DFT results

GdScO3 [Pnma], -3% uniaxial strain along [001], other dimensions held
functional: HSE06
largest spin moment on one atom: 6.921 μB
energy relative to the unstrained cell: 10.84 meV/atom
uniaxial stress, positive in tension: -9.318 GPa

MoVTe$_4$ [P-6m2, #187], -4.5% uniaxial strain along [1-100], other dimensions held
functional: HSE06
largest spin moment on one atom: 1.397 μB

Sr$_2$Pd$_2$FeRuGe$_4$ [C222, #21]
functional: vdW-DF2
remark: doubtful
largest spin moment on one atom: 2.057 μB
energy of mixing from SrPdRuGe2 and SrPdFeGe2 in the I-4m2 structure: 5.037 meV/atom

CaMnCr$_4$Se$_8$ [F-43m, #216], +0.5% uniaxial strain along [111]
functional: LDA
largest spin moment on one atom: 4.652 μB